We ran hybrid DFT (HSE06) on a neutral Rh vacancy defect ($\mathrm{Vac_{Rh}}$) (site 1 of 3) in Ti$_4$Rh$_5$Cu in No. 123 (40 atoms per supercell) and found that its mean density of states in a window of roughly ±0.4 eV centred on E$_F$ is 0.484 states/eV per atom.
We ran PBEsol+D3(BJ) on P incorporated on the Se sublattice ($\mathrm{P_{Se}}$) (6-fold site) in Bi$_3$Se$_4$ in No. 166 (sublattice concentration 1/16) and found that its mean density of states in a window of roughly ±0.4 eV centred on E$_F$ is 0.320 states/eV per atom.
When Mo incorporated on the vanadium sublattice ($\mathrm{Mo_{V}}$) in VRuRhZn in No. 216 (sublattice concentration 1/8) is calculated with r2SCAN+D3(BJ)-ATM, the mean density of states in a window of roughly ±0.4 eV centred on E$_F$ is 0.683 states/eV per atom.
When neutral Pd on the P site ($\mathrm{Pd_{P}}$) in YPd$_4$P$_2$ in No. 136 (28 atoms per supercell) is calculated with MS1, the mean density of states in a window of roughly ±0.4 eV centred on E$_F$ is 0.547 states/eV per atom.